H at the Σ5 (210)[001] symmetric tilt grain boundary in bcc W (one solute atom per 0.90 nm²) was studied in DFT-PBEsol (remark: the same calculation in r2SCAN missed its lab check), where its segregation energy from an interstitial site in bulk W (negative if bound) (most stable site) equals -1.05 eV.